First-principles data

| formula | symmetry | theory | result |
|---|---|---|---|
| Pt3Ba8P | R-3m | r2SCAN+rVV10 | shear modulus G 6 GPa; tensile modulus 16 GPa |
| CoTa | Cmcm | r²SCAN | cell volume per atom 14.2 A^3/atom |
| WTa2O8 | Cmm2 | r²SCAN | volumetric mass density 8.58 g/cm^3; energy relative to the most stable decomposition products 7 meV/atom; energy of cohesion 7.04 eV per atom |
| Ni9Be2Ge4 | I-42m | r²SCAN | volumetric mass density 8.34 g/cm^3; energy relative to the most stable decomposition products 23 meV/atom; energy of cohesion 4.63 eV per atom; total DOS at the Fermi energy 0.46 per eV per atom |